{"formula": "WSSe", "sg": "Cm", "case": "-1.6% biaxial strain in the (100) plane", "xc": "PBE+D3(BJ)", "longest S bond length in the first coordination shell [Å]": 2.409, "out-of-plane strain normal to (100) [%]": 0.588}
{"formula": "Zn₇SSe₆", "sg": "Imm2", "xc": "GGA-PBEsol", "longest S bond length in the first coordination shell [Å]": 2.360}
{"formula": "TaBiS₂Se₂", "sg": "Cm", "case": "+3% uniaxial strain along [010]", "xc": "PBE+D3(BJ)", "longest S bond length in the first coordination shell [Å]": 2.788, "average Poisson strain [%]": -0.730}
{"formula": "Sn₂ZrHfS₈", "sg": "Pm", "case": "+1% biaxial strain in the (001) plane", "xc": "PBE+D3(BJ)", "longest S bond length in the first coordination shell [Å]": 2.640, "out-of-plane strain normal to (001) [%]": -0.679}
{"formula": "MnPb₂S₃", "sg": "C2/m", "case": "+0.8% biaxial strain in the (100) plane", "xc": "GGA-PBEsol", "longest S bond length in the first coordination shell [Å]": 2.959, "out-of-plane strain normal to (100) [%]": -0.903}
{"formula": "Mo4SSe7", "sg": "Cm", "case": "at 4 GPa", "xc": "PBE+D3(BJ)", "longest S bond length in the first coordination shell [Å]": 2.396, "(V − V_0)/V_0 [%]": -6.000}
{"formula": "Mo₃TaS₅Se₃", "sg": "Pm", "case": "+0.75% uniaxial strain along [001]", "xc": "PBE+D3(BJ)", "longest S bond length in the first coordination shell [Å]": 2.438, "average Poisson strain [%]": -0.035}
{"formula": "BaAg2SnS4", "sg": "I222", "case": "+1% biaxial strain in the (001) plane", "xc": "r²SCAN", "longest S bond length in the first coordination shell [Å]": 2.468}
{"formula": "Sb₄Se₂STe₃", "sg": "Cm", "case": "+3% biaxial strain in the (010) plane", "xc": "GGA-PBEsol", "longest S bond length in the first coordination shell [Å]": 2.582, "out-of-plane strain normal to (010) [%]": -1.322}
{"formula": "Mo₃WS₂Se₆", "sg": "Cm", "case": "-4.5% biaxial strain in the (100) plane", "xc": "r²SCAN+D3(BJ)", "longest S bond length in the first coordination shell [Å]": 2.379, "out-of-plane strain normal to (100) [%]": 2.050}
{"formula": "zirconium trisulfide", "sg": "P2₁/m", "case": "-1% biaxial strain in the (001) plane", "xc": "r²SCAN+D3(BJ)", "longest S bond length in the first coordination shell [Å]": 2.702, "out-of-plane strain normal to (001) [%]": 0.584}
{"formula": "manganese phosphorus trisulfide", "sg": "C2/m", "case": "+0.75% uniaxial strain along [010]", "xc": "r²SCAN+rVV10", "longest S bond length in the first coordination shell [Å]": 2.027, "average Poisson strain [%]": -0.152}
{"formula": "AlCd₂AgS₄", "sg": "Pmn2₁", "case": "+1% biaxial strain in the (001) plane", "xc": "GGA-PBEsol", "longest S bond length in the first coordination shell [Å]": 2.548, "out-of-plane strain normal to (001) [%]": -0.902}
{"formula": "MoW₂S₃Se₃", "sg": "Cm", "case": "+0.75% biaxial strain in the (001) plane", "xc": "PBE+D3(BJ)", "longest S bond length in the first coordination shell [Å]": 2.423, "out-of-plane strain normal to (001) [%]": -0.435}
{"formula": "TaW3S8", "sg": "Pmm2", "case": "-3% biaxial strain in the (010) plane", "xc": "r²SCAN+D3(BJ)", "longest S bond length in the first coordination shell [Å]": 2.426, "out-of-plane strain normal to (010) [%]": 0.943}
{"formula": "ZrHf₂S₆", "sg": "C2/m", "case": "-1.5% biaxial strain in the (001) plane", "xc": "PBE+D3(BJ)", "longest S bond length in the first coordination shell [Å]": 2.546, "out-of-plane strain normal to (001) [%]": 0.538}
{"formula": "MoWS₄", "sg": "Pm", "case": "+1% biaxial strain in the (001) plane", "xc": "PBE+D3(BJ)", "longest S bond length in the first coordination shell [Å]": 2.415, "out-of-plane strain normal to (001) [%]": -0.496}
{"formula": "LiNa₂S₃", "sg": "Amm2", "case": "at 3 GPa", "xc": "GGA-PBE", "longest S bond length in the first coordination shell [Å]": 2.175, "(V − V_0)/V_0 [%]": -8.412}
{"formula": "chalcostibite copper antimony disulfide", "sg": "Pnma", "case": "-0.8% biaxial strain in the (001) plane", "xc": "GGA-PBE", "longest S bond length in the first coordination shell [Å]": 2.608, "out-of-plane strain normal to (001) [%]": 0.711}
{"formula": "PdSeS", "sg": "P2₁/c", "case": "+2.25% shear strain between [010] and [100]", "xc": "GGA-PBEsol", "remark": "doubtful", "longest S bond length in the first coordination shell [Å]": 2.340}
{"formula": "Cs2AgTaS4", "sg": "Fddd", "case": "+1.5% uniaxial strain along [100]", "xc": "GGA-PBEsol", "longest S bond length in the first coordination shell [Å]": 2.527, "average Poisson strain [%]": -0.373}
{"formula": "Hg₄PbS₅", "sg": "Imm2", "xc": "GGA-PBE", "longest S bond length in the first coordination shell [Å]": 2.896}
{"formula": "Sn₄S₂TeSe", "sg": "Pm", "case": "-2.4% biaxial strain in the (001) plane", "xc": "rVV10", "longest S bond length in the first coordination shell [Å]": 2.713, "out-of-plane strain normal to (001) [%]": 1.387}
{"formula": "ReMo₃S₄Te₄", "sg": "Pm", "case": "at 1 GPa", "xc": "r²SCAN+D3(BJ)", "longest S bond length in the first coordination shell [Å]": 2.596, "(V − V_0)/V_0 [%]": -2.135}